GaAs, Mn replacing Ga, charge 0, spin 2, about C3v symmetry, nucleus: As with 3 Ga at 2.43 to 2.44 Å and 1 Mn at 2.52 Å, 2.52 Å from the atom with the most spin | hybrid DFT (HSE06) (remark: rough, as it's sensitive to the k-mesh; the isotropic part lacks core polarization; in a test radical the isotropic part was over 25% off the all-electron value) | isotropic ⁷⁵As hyperfine coupling a: 0.13 MHz | axial ⁷⁵As hyperfine coupling b (A∥ = a + 2b): -13.4 MHz